Simulation summary

the Y-Cu-Zn-Ga compound YCu4ZnGa2 (R-3m) was studied in r2SCAN, where its B_0 equals 105 GPa.
Within GW (G0W0@r²SCAN), Ba2SrTeO6 (R-3) is found to have a theoretical min. direct gap of 6.17 eV, a Z(VBM) of 0.77, a quasiparticle renormalization factor Z at the CBM of 0.83, a theoretical fundamental gap including spin–orbit effects of 6.05 eV and a theoretical min. direct gap (incl. SOC) of 6.18 eV.
Within r2SCAN, the W-Mn-Co-Ir compound WMnCoIr (Pmmm) is found to have a volume magnetization μ_0M of 0.20 T and a Fermi-level spin polarization of -3 %.
Within HSE06, cesium arsenic bromide (P-3m1) is found to have a theoretical band-gap energy of 2.55 eV.
Within r2SCAN, BaSrTi2OSe2F2 (I4mm) is found to have a net spin moment of 0.00 μB/atom.
Within r²SCAN+rVV10, Cu2MnSnTeSe3 (Cm) is found to have a net spin moment of 0.00 μB/atom.
Within r2SCAN, Ti3InO (Imma) is found to have an E_f of -1.26 eV atom⁻¹.
Ti3VN4 (titanium vanadium nitride) (Pm-3m) was studied in r2SCAN, where its imaginary part of the interband dielectric function at 3 eV equals 3.5 and its imaginary part of the interband dielectric function at 5 eV equals 7.6.